Computed values

When the recoil ejection of F from the surface of initially bare Al(111), then modified (added F: 29.0 per nm²) (kick along the outward normal to the F atom, which has 2 F-Al bonds to the surface and is outermost, 0.83 nm² cell at 0 K, one trajectory after a recoil of 10.41 eV) is calculated with r²SCAN molecular dynamics (remark: the fragment may still share charge with the slab where its flight was stopped), the force pulling the F back (at 5.35 fs) is 4.01 eV/Å, the force pulling the F back (at 11.3 fs) is 4.05 eV/Å, the force pulling the F back (at 16.98 fs) is 3.19 eV/Å, the force pulling the F back (at 24.87 fs) is 2.21 eV/Å, the force pulling the F back (at 34.03 fs) is 1.32 eV/Å and the force pulling the F back (at 42.61 fs) is 1.04 eV/Å.
When a Zn atom (bonded to 4 O; 2.28 Å from the defect) at an O vacancy with one H 2.7 Å away (charge -1; as H on metal; the missing O was bonded to 3 In and 1 Zn; the metals nearest to the vacant site are In at 1.5 Å, In at 2.1 Å, Zn at 2.2 Å, In at 2.4 Å and In at 3.7 Å) in a-InZnO (In:Zn = 2:1) is calculated with HSE06 on r²SCAN geometries (remark: such values missed their lab check; a learned potential made the glass; it may ionize in a larger cell; metals trap two of the electrons, and in HSE06 such forms are almost never as stable as charge +1; the sign means little, as η is near 1), the quadrupole coupling C_Q of ⁶⁷Zn is -13.9 MHz.
We ran r²SCAN+rVV10 on one CH4 molecule in amorphous GeSe2 (remark: not checked against measurements; a learned potential made the glass; in some cells the gas only turns or shifts at the saddle, or the barrier is only a lower bound for its path, or a lower path may be missing) and found that its barrier to permeation (highest point of the easiest path through the glass, relative to the free gas, median over 5 cells) is 0.84 eV and its barrier to permeation with zero-point energy (highest point of the easiest path through the glass, relative to the free gas, median over 5 cells) is 0.91 eV.
We ran r2SCAN meta-GGA on an In atom (neighbours O at 2.05, 2.06, 2.10, 2.27 and 2.30 Å; nearest metal Ga at 2.90 Å; 3.81 Å from the defect) at an O vacancy (charge +1; the missing O was bonded to 1 In and 2 Ga; nearest metals Ga at 1.6 Å, In at 2.1 Å, Ga at 2.8 Å, In at 3.4 Å and Ga at 3.5 Å) in a-InGaO (In:Ga = 1:1) (remark: not checked against measurements; a learned potential made the glass; this method's Ga and In couplings were 30 to 70% too small in two measured radicals; the isotropic part lacks core polarization) and found that its isotropic ¹¹⁵In hyperfine coupling is 110 MHz, its principal ¹¹⁵In hyperfine value (smallest in size) is 108 MHz, its principal ¹¹⁵In hyperfine value (middle in size) is 109 MHz and its principal ¹¹⁵In hyperfine value (largest in size) is 114 MHz.
When gaseous Re(CH3O)Cl4 is calculated with r²SCAN-D4//ωB97X-D3(BJ) (remark: the singlet is spin-contaminated, so the true gap may be twice this; strong spin-orbit coupling is left out), the energy of the singlet relative to the triplet is 33.3 kJ/mol.
When boron at an interstitial site (B$_\text{i}$) in MoN (Pnma, No. 62) (ground-state configuration, B kicks out N and occupies its site, 1 N neighbours, host N off lattice sites) is calculated with r2SCAN meta-GGA, the shortest B-N distance is 1.35 Å and the distance of B from the nearest ideal N site (a vacated one) is 0.36 Å.
We ran r2SCAN meta-GGA on Cl on Si's site near Si on Zr's site in ZrSi$_{2}$ (Cmcm, No. 63) (remark: another form has nearly the same energy) and found that its relaxation volume (216-site supercell) is 11.4 Å³, its distance from the defect atom to the nearest Zr atom is 2.72 Å and its Bader charge of the Cl defect atom is -0.74 e.
We ran r²SCAN+rVV10 with HSE06 band edges on chromium at an interstitial site (Cr$_\text{i}$) in In$_{4}$AsP$_{3}$ (P$\bar{4}$3m, No. 215) (ordered alloy, at the chemical-potential limit that minimizes the defect formation energy, μ_Cr = -0.47 eV referenced to the element) (remark: a lower state may be missing; the defect may not keep this charge in a larger cell; an unsure finite-size correction; not checked against measurements) and found that its formation energy with Fermi level at valence band top (charge +3) is 1.19 eV.
We ran LAK on r²SCAN geometries on an O atom (bonded to 1 In and 2 Ga at 1.86 to 2.24 Å) in a-InGaO (In:Ga = 3:1) (undefected host, quenched structure no. 6) (remark: such values missed their lab check; a learned potential made the glass) and found that its quadrupole coupling C_Q of ¹⁷O is 3.69 MHz.
We ran HSE06 on r²SCAN geometries on a Zn atom (bonded to 4 O; 2.93 Å from the defect) at an O vacancy (charge +2; the missing O was bonded to 2 In and 2 Zn; nearest metals In at 2.0 Å, In at 2.2 Å, Zn at 2.6 Å, Zn at 2.9 Å and Zn at 3.1 Å) in a-InGaZnO (In:Ga:Zn = 3:1:1) (remark: such values missed their lab check; a learned potential made the glass; includes a lasting rearrangement of the glass) and found that its quadrupole coupling C_Q of ⁶⁷Zn is -30.9 MHz.
When the aqueous cleavage of the Ge-O bond of Ge(GeH3)(OH)2-OGeH3 (a cluster model of germanium's native oxide) by F⁻ (extra explicit waters: 3, etchant: 1 M, mechanism: associative) is calculated with PBE0-D3(BJ)/SMD//B3LYP-D4 (remark: this method missed its lab check), the Gibbs energy of the reactant complex relative to the separated reactants (25 °C) is 24.6 kJ/mol, the Gibbs energy of the first transition state relative to the separated reactants (Ge-F forms, 25 °C) is 48.1 kJ/mol, the Gibbs energy of the intermediate relative to the separated reactants (adduct, 25 °C) is 37.9 kJ/mol, the Gibbs energy of the second transition state relative to the separated reactants (Ge-O breaks, 25 °C) is 73.8 kJ/mol and the Gibbs energy of the product complex relative to the separated reactants (25 °C) is 41.0 kJ/mol.
When the aqueous-phase conversion of [Mo(H$_{2}$O)$_{6}$]³⁺ to [Mo(C$_{5}$H$_{7}$O$_{2}$)(H$_{2}$O)$_{4}$]²⁺ by uptake of C$_{5}$H$_{7}$O$_{2}$⁻ and loss of 2 H$_{2}$O (ligand, in any protonation state: acetylacetonate) is calculated with r²SCAN-D4/SMD//B3LYP-D4 with no outer waters (remark: the same calculation in ωB97M-V/SMD missed its lab check; the method's mean absolute error on like measurements is 10.1 log units), the log10 of the binding constant at 25 °C is 26.1.
When a Si atom (bonded to 3 Si at 2.34 to 2.37 Å; 2.2 Å from the defect's centre; 3.3 Å into the Si from the interface) at a Si vacancy (charge 0; 2.1 Å into the Si from the interface) in a stack of (001)Si/SiO$_{2}$ structure at 1.5% equibiaxial compressive strain is calculated with r²SCAN ΔSCF on HSE06 geometries (remark: atoms' shifts narrowly missed their lab check; one small model of the interface; the frozen core made Si's shifts 12% too large in test molecules), the core-level Si 2p binding-energy shift (relative to the mean line inside the Si without the defect) is -0.81 eV.
We ran HSE06 on r²SCAN+rVV10 geometries on calcium and tin co-doped zinc blende AlN, 12.5 at.% Ca and 12.5 at.% Sn on the cation sublattice (zero pressure, one Al$_{36}$Ca$_{6}$Sn$_{6}$N$_{48}$ SQS) (remark: not checked against measurements) and found that its highest filled level relative to the wurtzite phase's (aligned at the anions) is -0.33 eV and its lowest empty level relative to the wurtzite phase's (aligned at the anions) is 0.04 eV.
When the reaction Ga(C2H5)3(g) → Ga(C2H5)2* + C2H5* (dissociative adsorption) at two atoms of one trimer (bare As and bare As) on clean GaAs(111)B-(2×2) surface (1.66 nm² supercell) is calculated with transition-state theory on r²SCAN+rVV10 (remark: this method missed its lab check on barriers), the log10 of the rate constant of crossing the barrier in s⁻¹ (from the adsorbed state, 400 °C) is 2.6, the log10 of the rate constant of crossing the barrier in s⁻¹ (from the adsorbed state, 550 °C) is 4.4 and the log10 of the rate constant of crossing the barrier in s⁻¹ (from the adsorbed state, 700 °C) is 5.7.
When palladium on a lattice site (Pd$_\text{C}$) in C (Fd$\bar{3}$m, No. 227) (charge -1, spin 3/2, about Td symmetry, nucleus: C with 4 C at 1.49 to 1.56 Å, 2.58 Å from the atom with the most spin, mean of 12 alike) is calculated with PBEsol on HSE06 geometries, the isotropic ¹³C hyperfine coupling a is -1.63 MHz, the axial ¹³C hyperfine coupling b (A∥ = a + 2b) is 0.56 MHz and the net spin on the atom (in its Voronoi cell) is 0.017 electrons.
When CHCCHC_ads on iridium (100) is calculated with RPBE//rev-vdW-DF2 (remark: the same calculation in rev-vdW-DF2 missed its lab check), the formation energy (against CH4(g) and H2(g)) is 4.94 eV.
We ran DD-r²SCAN on a rhenium substitutional on magnesium (Re$_\text{Mg}$) in periclase (MgO) (total magnetic moment 3 μB for q = +2 and 2 μB for q = +1) (remark: the carrier changes its orbital on the way; from an extrapolated curve; such barriers missed their lab check, and real ones can be far lower) and found that its classical capture barrier from the configuration-coordinate curves (electron capture at charge +2) is 1.37 eV.
We ran RPBE on r²SCAN geometries on Sb substituting for Ta in amorphous Ta$_{50}$N$_{32}$O$_{18}$ (avg. over sites) (remark: not checked against measurements; a learned potential made the glass) and found that its substitution energy (against bulk Sb and bulk Ta) is 2.83 eV.
When La migration by the vacancy mechanism in Ag (Fm-3m) (on Ag's site, paired with a vacancy of Ag) is calculated with r2SCAN meta-GGA, the Bader charge of La (at the transition state) is 1.49 e, the magnetic moment of La (at the transition state) is 0 μB, the relaxation volume (at the transition state) is 15.2 Å³ and the shortest La-Ag distance (at the transition state) is 2.96 Å.
When aqueous-phase oxidative attack of H$_{2}$SO$_{5}$ on the Ge–Ge bond of a Ge(GeH$_{3}$)$_{3}$-GeH$_{3}$ cluster representing germanium (3 additional explicit water molecules, 1 M preassociated etchant, single-step oxidation) is calculated with ωB97M-V/C-PCM//B3LYP-D4 (remark: this method missed its lab check; probably too high, as this functional overestimates saddles with a long O-O bond), the Gibbs energy of the transition state relative to the separated reactants (2 Ge-O bonds form, Ge-Ge breaks, O-O breaks and 2 H transfers, 25 °C) is 157.8 kJ/mol.
We ran harmonic transition-state theory on r²SCAN+rVV10//rev-vdW-DF2 on the reaction MoCp2* → Mo(Cp)* + (Cp)* on Si-terminated Mo5Si3(110) (remark: the same calculation in rev-vdW-DF2 missed its lab check on barriers; the barrier may be far too high, as the path may not begin at the reactant's lowest pose; the saddle is mainly another motion than the bond's breaking) and found that its log10 of the forward rate constant in s⁻¹ (200 °C) is 2.1, its log10 of the forward rate constant in s⁻¹ (300 °C) is 4.2, its log10 of the forward rate constant in s⁻¹ (400 °C) is 5.6 and its log10 of the backward rate constant in s⁻¹ (300 °C, per site at unit coverages) is -0.6.
When hydrogen interstitial in a-SnO$_{2}$ (N = 156 atoms, sample 4) is calculated with r2SCAN meta-GGA (remark: a learned potential made the glass; not checked against measurements), the mean energy over all O sites, relative to the most stable form found (charge +1) is 1.08 eV and the standard deviation of the energy over all O sites (charge +1) is 0.42 eV.
We ran LAK + Landauer transport on the W-doped Σ9 (221)[1$\bar{1}$0] symmetric tilt grain boundary in fcc Rh (sitting substitutionally on Rh positions, solute excess counted as 2.31 solute atoms per nm²) (remark: the same calculation in r2SCAN missed its lab check on pure metals' clean boundaries; may not be converged) and found that its specific resistance added to the clean boundary's is 0.109 fΩ m², its specific resistance is 0.505 fΩ m², its mean electron reflection probability is 53.5 % and its Landauer conductance per area is 1.058 ×10¹⁵ S/m².
When a Ga atom (bonded to 4 O; 2.76 Å from the defect) at an O vacancy (charge +2; the missing O was bonded to 2 In, 1 Ga and 1 Zn; nearest metals In at 2.3 Å, Zn at 2.5 Å, Ga at 2.8 Å, In at 2.8 Å and Ga at 3.0 Å) in a-InGaZnO (In:Ga:Zn = 1:1:2) is calculated with r2SCAN meta-GGA (remark: such values missed their lab check; a learned potential made the glass), the quadrupole coupling C_Q of ⁷¹Ga is 17.7 MHz and the field-gradient asymmetry η is 0.87.
When the intermediate in the aqueous cleavage of the Ge-Ge bond of Ge(OH)F2-GeH3 (a cluster model of germanium) by HF (3 further explicit waters, etchant at 1 mol/L, associative path; at this point: adduct) is calculated with B3LYP-D4/C-PCM, the Ge-Ge distance (bond to the leaving group) is 2.437 Å.
We ran LC-ωPBE-D3(BJ)/SMD//B3LYP-D4 on the reaction in which HF$_{2}$⁻ cleaves the Ti–N bond of TiF$_{3}$-NHTi(OH)$_{3}$, a model fragment of an oxidised titanium nitride surface, in an aqueous medium (extra explicit waters: 3, etchant: 1 M, path: new group binds to the metal first) (remark: this method missed its lab check; the metal has fewer neighbors than in many solids, so may react far more easily than its film; the metal may hold too few waters; ωB97M-V's barriers on metals are below measured ones; forms with a further bridge, which can be much lower, were left out) and found that its Gibbs energy barrier at 25 °C (largest rise from the reactants or any minimum reached first) is 57.4 kJ/mol and its log10 of the Eyring rate per bond in s⁻¹ (25 °C, 1 mol/L of etchant) is 2.7.
When the reaction Ga* + 3 F* + iPrOH(g) → Ga vacancy + GaF2(OiPr)(g) + HF(g) at a top Ga atom (originally bonded to 5 F) on GaF3(01-12) at its fivefold site (2.01 nm² cell) is calculated with r²SCAN+rVV10 (remark: this method missed its lab check on which materials etch), the overall reaction energy per atom removed is 4.87 eV.
When an ordered monolayer of the sulfonic acid C4H10O3S (R-SO3H → RSO3* + ½ H2, R = butyl) on clean Ta(110) single-crystal surface (5.21 molecules/nm², 2 per cell) is calculated with rev-vdW-DF2 (remark: not checked against measurements), the reaction energy per molecule (from the uncoated surface and the gas, negative if favourable) is -2.64 eV, the reaction energy per area (from the uncoated surface and the gas, negative if favourable) is -13.8 eV/nm² and the work function of the uncoated surface is 5.00 eV.
We ran LAK on r²SCAN geometries on a Ga atom (bonded to 4 O; 3.74 Å from the defect) at an O vacancy (charge 0; the missing O was bonded to 3 In and 1 Zn; nearest metals In at 1.9 Å, Zn at 1.9 Å, In at 2.1 Å, In at 3.2 Å and Zn at 3.5 Å) in a-InGaZnO (In:Ga:Zn = 3:2:1) (remark: such values missed their lab check; a learned potential made the glass; it may ionize in a larger cell) and found that its quadrupole coupling C_Q of ⁷¹Ga is 16.0 MHz.
We ran HISS on a V_O–H complex near the m-HfO$_{2}$(001)/a-SiO$_{2}$ interface (0.7 Å inside the m-HfO$_{2}$ layer, measured from interface 1) (remark: one site in one model; a metastable level in HSE06; the passivant doesn't stay bonded at the defect; a nearby site is lower; a lower state of another sort isn't counted; includes a wider rearrangement of the stack; its depth differs with its charge; the same calculation in HSE06 missed its lab check) and found that its transition level above valence band of monoclinic HfO2 (+3/+2) is 5.73 eV.
We ran r2SCAN meta-GGA on an O atom (bonded to 3 Ga; 2.88 Å from the defect) at interstitial H (charge -1; as a hydroxyl; nearest metals Ga at 2.5 Å, Ga at 2.6 Å, Ga at 2.9 Å, Ga at 3.2 Å and Ga at 3.2 Å) in amorphous form of Ga$_{2}$O$_{3}$ (remark: not checked against measurements; a learned potential made the glass; it may ionize in a larger cell; metals trap two of the electrons; without the cell's charged background, about 0.2 eV higher per unit of positive charge; with the core hole its sign may differ) and found that its initial-state O 1s binding-energy shift (relative to its element's mean in the defect-free film) is -0.48 eV and its initial-state O 1s binding-energy shift (relative to the same atom without the defect) is -0.81 eV.